First-principles data

We ran r2SCAN+rVV10 on adsorbed F atom on the bare (100) surface of copper (adsorbate density 0.99 nm^-2) and found that its shortest F-Cu bond length between adsorbate and surface is 1.94 Å.